Computed values

amorphous oxide with a metal composition of In:Ga:Zn = 5:1:3, O atom (bonded to 3 In and 1 Zn; 2.56 Å from the defect) (the lower in coupling of 2 such) at interstitial H (charge -1; as H on metal; nearest metals In at 1.9 Å, In at 1.9 Å, In at 2.5 Å, In at 2.8 Å and Zn at 3.3 Å) / HSE06 on r2SCAN geometries (remark: such values missed their lab check; a learned potential made the glass; usually not the lowest form at this charge) / quadrupole coupling C_Q of ¹⁷O: 1.26 MHz
amorphous oxide with a metal composition of In:Ga:Zn = 1:1:2, O atom (bonded to 1 Ga and 3 Zn; 3.89 Å from the defect) at interstitial H (charge +1; as a hydroxyl; nearest metals Zn at 2.6 Å, In at 2.6 Å, In at 2.8 Å, Zn at 2.8 Å and Ga at 3.0 Å) / HSE06 on r2SCAN geometries (remark: such values missed their lab check; a learned potential made the glass) / quadrupole coupling C_Q of ¹⁷O: 1.89 MHz
amorphous InGaZnO<sub>4</sub>, O atom (bonded to 2 In, 1 Ga and 1 Zn; 2.79 Å from the defect) at interstitial H (charge +1; as a hydroxyl; nearest metals Zn at 2.2 Å, Zn at 2.4 Å, Zn at 2.7 Å, In at 2.7 Å and In at 2.9 Å) / DFT-r2SCAN (remark: such values missed their lab check; a learned potential made the glass) / quadrupole coupling C_Q of ¹⁷O: -3.52 MHz / field-gradient asymmetry η: 0.83
a-InZnO (In:Zn = 1:2), O atom (bonded to 2 In and 2 Zn at 1.99 to 2.24 Å), sample 2, generated by quenching, no defect introduced / HSE06 on r2SCAN geometries (remark: such values missed their lab check; a learned potential made the glass) / quadrupole coupling C_Q of ¹⁷O: 2.56 MHz